Calculated properties

Q: What does ωB97M-V//ωB97X-D3(BJ) give for gaseous Rh(NMe2)3 (name: tris(dimethylamido)rhodium)?
A: The Rh-centred 4d character of the orbital holding the additional electron in the structurally relaxed anion is 55 %, the N-centred 2p character of the orbital holding the additional electron in the structurally relaxed anion is 28 %, the H-centred 1s character of the orbital holding the additional electron in the structurally relaxed anion is 7 % and the excess-electron orbital RMS radius (optimised anion) is 1.8 Å.

Task: estimate the ωB97M-V//ωB97X-D3(BJ) result for gaseous RhFCl2 (name: dichlorofluororhodium) (remark: a ground state's spin is unsure).
Answer: Rh-centred 4d character of the orbital holding the additional electron in the structurally relaxed anion 72 %, Cl-centred 3p character of the orbital holding the additional electron in the structurally relaxed anion 28 % and excess-electron orbital RMS radius (optimised anion) 1.6 Å

Q: What does ωB97M-V//ωB97X-D3(BJ) give for gaseous Rh(MeCp)(C2H4)2 (name: bis(ethylene)(methylcyclopentadienyl)rhodium) (remark: the ion is at best metastable)?
A: The Rh-centred 4d character of the orbital holding the additional electron in the structurally relaxed anion is 48 %, the C-centred 2p character of the orbital holding the additional electron in the structurally relaxed anion is 46 % and the excess-electron orbital RMS radius (optimised anion) is 2.1 Å.

Task: estimate the ωB97M-V//ωB97X-D3(BJ) result for gaseous Rh(acac)(C2H4) (name: (acetylacetonato)(ethylene)rhodium).
Answer: Rh-centred 4d character of the orbital holding the additional electron in the structurally relaxed anion 95 % and excess-electron orbital RMS radius (optimised anion) 1.2 Å

Task: estimate the ωB97M-V//ωB97X-D3(BJ) result for gaseous Rh(EtCp)(cod) (name: (1,5-cyclooctadiene)(ethylcyclopentadienyl)rhodium) (remark: the ion is at best metastable).
Answer: Rh-centred 4d character of the orbital holding the additional electron in the structurally relaxed anion 51 %, C-centred 2p character of the orbital holding the additional electron in the structurally relaxed anion 41 % and excess-electron orbital RMS radius (optimised anion) 2.1 Å

Task: estimate the ωB97M-V//ωB97X-D3(BJ) result for gaseous RhCp(PF3) (name: (cyclopentadienyl)(trifluorophosphine)rhodium).
Answer: Rh-centred 4d character of the orbital holding the additional electron in the structurally relaxed anion 64 %, C-centred 2p character of the orbital holding the additional electron in the structurally relaxed anion 24 %, P-centred 3p character of the orbital holding the additional electron in the structurally relaxed anion 7 % and excess-electron orbital RMS radius (optimised anion) 1.7 Å

Task: estimate the ωB97M-V//ωB97X-D3(BJ) result for gaseous RhCl2Br (name: bromodichlororhodium) (remark: a ground state's spin is unsure).
Answer: Rh-centred 4d character of the orbital holding the additional electron in the structurally relaxed anion 71 %, Br-centred 4p character of the orbital holding the additional electron in the structurally relaxed anion 17 %, Cl-centred 3p character of the orbital holding the additional electron in the structurally relaxed anion 11 % and excess-electron orbital RMS radius (optimised anion) 1.6 Å

Task: estimate the ωB97M-V//ωB97X-D3(BJ) result for gaseous RhH(chd) (name: (1,3-cyclohexadiene)hydridorhodium).
Answer: Rh-centred 4d character of the orbital holding the additional electron in the structurally relaxed anion 55 %, C-centred 2p character of the orbital holding the additional electron in the structurally relaxed anion 37 %, portion of the geometry-optimised anion's extra-electron orbital falling outside the shells occupied in the free atoms 5 % and excess-electron orbital RMS radius (optimised anion) 1.8 Å

Task: estimate the ωB97M-V//ωB97X-D3(BJ) result for gaseous RhF(CO)2 (name: dicarbonylfluororhodium).
Answer: Rh-centred 4d character of the orbital holding the additional electron in the structurally relaxed anion 43 %, C-centred 2p character of the orbital holding the additional electron in the structurally relaxed anion 20 %, C-centred 2s character of the orbital holding the additional electron in the structurally relaxed anion 15 %, O-centred 2p character of the orbital holding the additional electron in the structurally relaxed anion 8 %, F-centred 2p character of the orbital holding the additional electron in the structurally relaxed anion 6 % and portion of the geometry-optimised anion's extra-electron orbital falling outside the shells occupied in the free atoms 7 %

Q: What does ωB97M-V//ωB97X-D3(BJ) give for gaseous Rh(CO)(NH3) (name: ammine(carbonyl)rhodium)?
A: The Rh-centred 4d character of the orbital holding the additional electron in the structurally relaxed anion is 99 % and the excess-electron orbital RMS radius (optimised anion) is 1.1 Å.

Q: What does ωB97M-V//ωB97X-D3(BJ) give for gaseous Rh(C2H4)2 (name: bis(ethylene)rhodium)?
A: The Rh-centred 4d character of the orbital holding the additional electron in the structurally relaxed anion is 78 %, the Rh-centred 5s character of the orbital holding the additional electron in the structurally relaxed anion is 13 %, the C-centred 2p character of the orbital holding the additional electron in the structurally relaxed anion is 7 % and the excess-electron orbital RMS radius (optimised anion) is 1.4 Å.

Task: estimate the ωB97M-V//ωB97X-D3(BJ) result for gaseous Rh(PF3)4 (name: tetrakis(trifluorophosphine)rhodium).
Answer: Rh-centred 4d character of the orbital holding the additional electron in the structurally relaxed anion 44 %, P-centred 3p character of the orbital holding the additional electron in the structurally relaxed anion 24 %, P-centred 3s character of the orbital holding the additional electron in the structurally relaxed anion 14 %, F-centred 2p character of the orbital holding the additional electron in the structurally relaxed anion 10 %, portion of the geometry-optimised anion's extra-electron orbital falling outside the shells occupied in the free atoms 6 % and excess-electron orbital RMS radius (optimised anion) 1.8 Å

Q: What does ωB97M-V//ωB97X-D3(BJ) give for gaseous RhCl3 (name: rhodium trichloride) (remark: a ground state's spin is unsure)?
A: The Rh-centred 4d character of the orbital holding the additional electron in the structurally relaxed anion is 74 %, the Cl-centred 3p character of the orbital holding the additional electron in the structurally relaxed anion is 25 % and the excess-electron orbital RMS radius (optimised anion) is 1.5 Å.

Task: estimate the ωB97M-V//ωB97X-D3(BJ) result for gaseous Rh(MeCp)(cod) (name: (1,5-cyclooctadiene)(methylcyclopentadienyl)rhodium) (remark: the ion is at best metastable).
Answer: Rh-centred 4d character of the orbital holding the additional electron in the structurally relaxed anion 51 %, C-centred 2p character of the orbital holding the additional electron in the structurally relaxed anion 41 % and excess-electron orbital RMS radius (optimised anion) 2.1 Å